Calculated properties

| Compound | Symmetry | System | Method | Remark | Result |
|---|---|---|---|---|---|
| Heusler TiCo2Si | - | - | LDA | - | D(E) averaged from about 0.2 eV below to about 0.2 eV above E_F 0.593 states/eV per atom; Fermi-surface average of v_F 2.223 10⁵ m/s; spin polarisation in the vicinity of the Fermi level 2.30 %; largest local magnetic moment (spin contribution) 0.870 μ_B |
| Ti3Mg2 | R-3m, no. 166 | -1.6% biaxial strain in the (0001) plane | r2SCAN | - | D(E) averaged from about 0.2 eV below to about 0.2 eV above E_F 0.999 states/eV per atom; spin polarisation in the vicinity of the Fermi level -2.86 %; largest local magnetic moment (spin contribution) 1.040 μ_B; ΔE vs. the undeformed cell 4.633 meV per atom; mean in-plane stress (negative in compression) -2.512 GPa |
| Cu4MnSe4 | I-42m, no. 121 | at 4 GPa | LDA | - | D(E) averaged from about 0.2 eV below to about 0.2 eV above E_F 0.349 states/eV per atom; spin polarisation in the vicinity of the Fermi level 92.99 %; largest local magnetic moment (spin contribution) 3.087 μ_B |
| CrPb2 | I4/mmm, no. 139 | - | r2SCAN | not the ground state | D(E) averaged from about 0.2 eV below to about 0.2 eV above E_F 0.581 states/eV per atom; Fermi-surface average of v_F 7.167 10⁵ m/s; spin polarisation in the vicinity of the Fermi level 32.34 %; largest local magnetic moment (spin contribution) 4.134 μ_B |
| HfNbCSn | P6_3mc, no. 186 | - | WC | - | D(E) averaged from about 0.2 eV below to about 0.2 eV above E_F 0.534 states/eV per atom |
| Au2PSe4 | I-42m, no. 121 | - | M06-SX | - | D(E) averaged from about 0.2 eV below to about 0.2 eV above E_F 0.582 states/eV per atom |
| ZnYSn2 | I4/mmm, no. 139 | - | optB88-vdW | - | D(E) averaged from about 0.2 eV below to about 0.2 eV above E_F 0.396 states/eV per atom; Fermi-surface average of v_F 8.229 10⁵ m/s |
| SrNi2In2 | I4/mmm, no. 139 | - | r²SCAN+rVV10 | - | D(E) averaged from about 0.2 eV below to about 0.2 eV above E_F 0.665 states/eV per atom |
| TiTaN2 | P-3m1, no. 164 | on the lattice of HfTaN2 | LDA | - | D(E) averaged from about 0.2 eV below to about 0.2 eV above E_F 0.575 states/eV per atom; Fermi-surface average of v_F 3.406 10⁵ m/s |
| CrNi5 | P4/mmm, no. 123 | - | LDA | - | D(E) averaged from about 0.2 eV below to about 0.2 eV above E_F 1.608 states/eV per atom; spin polarisation in the vicinity of the Fermi level -47.91 %; largest local magnetic moment (spin contribution) 0.576 μ_B |
| TiHfN2 | R-3m, no. 166 | - | LDA | - | D(E) averaged from about 0.2 eV below to about 0.2 eV above E_F 0.376 states/eV per atom; Fermi-surface average of v_F 6.737 10⁵ m/s |
| PdNiP | P-62m, no. 189 | on the lattice of PdNiAs | optPBE-vdW | - | D(E) averaged from about 0.2 eV below to about 0.2 eV above E_F 0.712 states/eV per atom |
| Ta2Al3Sn | Fmmm | - | r2SCAN | - | D(E) averaged from about 0.2 eV below to about 0.2 eV above E_F 0.287 states/eV per atom |
| TiNiCuAl | P-6m2, no. 187 | on the lattice of ZrNiCuAl | vdW-DF3-opt1 | - | D(E) averaged from about 0.2 eV below to about 0.2 eV above E_F 0.716 states/eV per atom |
| Tl4SSe | C2/m, no. 12 | - | LDA | - | D(E) averaged from about 0.2 eV below to about 0.2 eV above E_F 0.062 states/eV per atom |
| Ti6PdSn2 | P-62m | - | r²SCAN+SOC | - | D(E) averaged from about 0.2 eV below to about 0.2 eV above E_F 0.887 states/eV per atom |